Calculated properties

(001)-oriented La₃GeTe₂ surface (Immm) / r2SCAN (remark: on (001), next to Ge and La) / barrier to splitting adsorbed H2 in r2SCAN: 0.43 eV / barrier to splitting gaseous H2 in r2SCAN: 0.3 eV / energy of H2's fragments side by side in r2SCAN: 0.09 eV / transition-state energy for splitting H2 in r2SCAN: 0.30 eV